Calculated properties

crystal; symmetry; system; method; remark; result; measured
Ca3Mg3La4; #10; -; PBEsol; doubtful: the cells may differ in a second way, such as a distortion that only some of them made, so their differences needn't come from the stated change; "D(E) averaged from about 0.4 eV below to about 0.4 eV above EF 1.138 states/eV per atom; maximum zone-centre phonon frequency ω_max of the modelled cell 199.4 cm^-1"; -
Mo3PdSe8; R-3; -; PBEsol+SOC; -; "D(E) averaged from about 0.4 eV below to about 0.4 eV above EF 0.590 states/eV per atom; largest atomic spin magnetic moment 1.243 Bohr magnetons; largest orbital moment magnitude on any atom 0.021 Bohr magnetons"; -
Ca2Cu2Ga; #12; -; HSE12s; -; D(E) averaged from about 0.4 eV below to about 0.4 eV above EF 0.380 states/eV per atom; -
Sr3TiAl2O9; P-3m1; -0.5% biaxial strain in the (0001) plane; PBEsol; -; "D(E) averaged from about 0.4 eV below to about 0.4 eV above EF 0.559 states/eV per atom; total energy per atom referenced to zero strain 0.571 meV/atom; average in-plane stress (tensile positive) -1.702 GPa"; -
C2Si3; #8; -; HSE06; -; D(E) averaged from about 0.4 eV below to about 0.4 eV above EF 0.161 states/eV per atom; -
Co4Ni3Pt3Cu2; #139; -; r2SCAN; -; "D(E) averaged from about 0.4 eV below to about 0.4 eV above EF 0.783 states/eV per atom; degree of spin polarisation around EF -59.94 %; maximum zone-centre phonon frequency ω_max of the modelled cell 262.5 cm^-1; largest atomic spin magnetic moment 2.085 Bohr magnetons; excess enthalpy over a mechanical mixture of P4/mmm Co2Pt3Cu and P4/mmm Co2Ni3Cu -19.36 meV/atom"; -
HfZr2Ga3Al6; #69; -; r2SCAN; -; "D(E) averaged from about 0.4 eV below to about 0.4 eV above EF 0.297 states/eV per atom; maximum zone-centre phonon frequency ω_max of the modelled cell 336.9 cm^-1; excess enthalpy over a mechanical mixture of I4/mmm HfGaAl2 and I4/mmm ZrGaAl2 0.197 meV/atom"; -
hexagonal ZrO; #189; -; PBEsol; -; "D(E) averaged from about 0.4 eV below to about 0.4 eV above EF 0.109 states/eV per atom; maximum zone-centre phonon frequency ω_max of the modelled cell 534.3 cm^-1"; -
CaZnSi; Cmcm; -; PBEsol; -; D(E) averaged from about 0.4 eV below to about 0.4 eV above EF 0.272 states/eV per atom; -
Zr2HfNbSe8; #12; -; rVV10; -; "D(E) averaged from about 0.4 eV below to about 0.4 eV above EF 0.372 states/eV per atom; Voigt–Reuss–Hill shear modulus 23.89 GPa; Young's modulus E in the Hill approximation 59.06 GPa; maximum zone-centre phonon frequency ω_max of the modelled cell 244.8 cm^-1; excess enthalpy over a mechanical mixture of P2/m ZrNbSe4 and P2/m ZrHfSe4 10.03 meV/atom; ν (Hill average) 0.236"; -
Sc2PS; #12; -; AM05; -; D(E) averaged from about 0.4 eV below to about 0.4 eV above EF 0.386 states/eV per atom; -
Pd2CuAl; #69; -; AM05; -; D(E) averaged from about 0.4 eV below to about 0.4 eV above EF 0.251 states/eV per atom; -
Sc3In2Ga; #123; -; r2SCAN+D3(BJ)-ATM+SOC; -; D(E) averaged from about 0.4 eV below to about 0.4 eV above EF 0.759 states/eV per atom; -
ordered TiW0.5Mo0.5SSe3; #25; -; LDA; -; D(E) averaged from about 0.4 eV below to about 0.4 eV above EF 0.586 states/eV per atom; -
ZnV2O4; #227; -; PBEsol; not the ground state; "D(E) averaged from about 0.4 eV below to about 0.4 eV above EF 0.652 states/eV per atom; degree of spin polarisation around EF 72.02 %; largest atomic spin magnetic moment 1.512 Bohr magnetons"; ordered moment 0.8 μB (for V)
ordered Fe2Sb0.5As0.5; #74; -; r2SCAN; -; "D(E) averaged from about 0.4 eV below to about 0.4 eV above EF 0.497 states/eV per atom; degree of spin polarisation around EF -28.22 %; maximum zone-centre phonon frequency ω_max of the modelled cell 301.9 cm^-1; largest atomic spin magnetic moment 2.990 Bohr magnetons; excess enthalpy over a mechanical mixture of P4/nmm Fe2As and P4/nmm Fe2Sb 28.12 meV/atom"; -
Ru3RhSn8; #89; +1% isotropic strain within the (100) plane; PBEsol; -; "D(E) averaged from about 0.4 eV below to about 0.4 eV above EF 0.574 states/eV per atom; total energy per atom referenced to zero strain 2.981 meV/atom; average in-plane stress (tensile positive) 2.392 GPa"; -
AgIn2Sn2; Fmm2; -; r2SCAN; -; D(E) averaged from about 0.4 eV below to about 0.4 eV above EF 0.427 states/eV per atom; -
Mo3TiV2C6; #156; -; optPBE-vdW; -; D(E) averaged from about 0.4 eV below to about 0.4 eV above EF 0.568 states/eV per atom; -
Zr2SnPtSe4Te4; #8; -; rVV10; -; "D(E) averaged from about 0.4 eV below to about 0.4 eV above EF 0.269 states/eV per atom; Voigt–Reuss–Hill shear modulus 15.19 GPa; Young's modulus E in the Hill approximation 39.10 GPa; maximum zone-centre phonon frequency ω_max of the modelled cell 233.8 cm^-1; excess enthalpy over a mechanical mixture of Pm ZrPtSe2Te2 and Pm ZrSnSe2Te2 14.45 meV/atom; ν (Hill average) 0.287"; -
omega-phase Nb; -; -; r2SCAN; -; "D(E) averaged from about 0.4 eV below to about 0.4 eV above EF 0.966 states/eV per atom; maximum zone-centre phonon frequency ω_max of the modelled cell 251.2 cm^-1"; -
RhPt5; #123; -; vdW-DF3-opt2; -; D(E) averaged from about 0.4 eV below to about 0.4 eV above EF 1.558 states/eV per atom; -
ZrNi4Ga; F-43m; -; r2SCAN+rVV10; -; D(E) averaged from about 0.4 eV below to about 0.4 eV above EF 0.773 states/eV per atom; -
1T-TiSe2; P-3m1; -; LDA; -; D(E) averaged from about 0.4 eV below to about 0.4 eV above EF 0.377 states/eV per atom; -
ordered Ba0.5Sr0.5Bi5; #12; +6.75% [010]/[100] shear strain; HSE06; -; "D(E) averaged from about 0.4 eV below to about 0.4 eV above EF 0.446 states/eV per atom; shear stress τ 0.615 GPa"; -
In4Au4BiSb3; #215; -; HSE06; doubtful; D(E) averaged from about 0.4 eV below to about 0.4 eV above EF 0.486 states/eV per atom; -
ordered WNbGe0.5Si3.5; #99; -; r2SCAN+D3(BJ)-ATM; -; D(E) averaged from about 0.4 eV below to about 0.4 eV above EF 0.232 states/eV per atom; -
K3Ga3S3Te2Se; #157; -; r2SCAN+D3(BJ); -; D(E) averaged from about 0.4 eV below to about 0.4 eV above EF 0.784 states/eV per atom; -
La3Cd2Sn2; #71; -; r2SCAN; -; "D(E) averaged from about 0.4 eV below to about 0.4 eV above EF 0.786 states/eV per atom; maximum zone-centre phonon frequency ω_max of the modelled cell 184.0 cm^-1"; -
Nb6Cd3Ag; Amm2; -; HSE06; -; D(E) averaged from about 0.4 eV below to about 0.4 eV above EF 0.442 states/eV per atom; -
In2B5P3As4; #160; -; vdW-DF3-opt2; -; D(E) averaged from about 0.4 eV below to about 0.4 eV above EF 0.159 states/eV per atom; -
TiZr2S2Se4; #12; -; LDA; -; D(E) averaged from about 0.4 eV below to about 0.4 eV above EF 0.218 states/eV per atom; -